{"compound": "the reaction HCOO* → HCO* + O* on Cu(111)", "method": "optB88-vdW//rev-vdW-DF2", "remark": "not checked against measurements", "reaction energy relative to isolated adsorbed species, without coadsorbate interactions [eV]": 1.80}